Tl2MnCl3F (Immm) | r2SCAN+U+rVV10 | magnitude of the Mn spin magnetic moment with spin-orbit coupling 4.11 μB
Pa2CHTe2 (Ibam) | r2SCAN | magnitude of the Pa spin magnetic moment with spin-orbit coupling 0.28 μB | total spin magnetic moment with spin-orbit coupling 0.84 μB per formula unit
ScHfIn2 intermetallic (P4/mmm) | r2SCAN | magnitude of the Sc spin magnetic moment with spin-orbit coupling 0.44 μB
thallium copper manganese bromide Tl3Cu2MnBr9 (P-3m1) | r2SCAN+U+rVV10 | magnitude of the Mn spin magnetic moment with spin-orbit coupling 4.31 μB